Computed values

Compound & Symmetry & Theory & Result \\
\hline
Cu2 Se3 Si1 & Cc & DFT-r2SCAN & net magnetization 0.00 μB per atom \\
ZnNi2(BO3)2 & Pnnm & DFT-HSE06 & redshift of the HSE06 gap Eg upon FM alignment of the moments 0.78 eV; HSE06 energy gap of the FM spin configuration 4.32 eV \\
NO2Cl & Cmc21 & r2SCAN+D4 & V/N 17.8 Å3/atom \\
Cr1 O6 Sr2 Tc1 & Cmc2_1 & r2SCAN+U & net magnetization 0.10 μB per atom \\
SrCaPd & Pnma & DFT-r2SCAN & ΔEf -0.49 eV per atom \\
Na2LiGaP2 & P-4m2 & HSEsol & V/N 18.1 Å3/atom \\
Bi1 O6 Pa1 Ra2 & R-3 & HSE06 with spin-orbit coupling & theoretical VBM–CBM gap 3.34 eV \\
La2NiScO6 & P21/c & DFT-r2SCAN & theoretical VBM–CBM gap 0.65 eV \\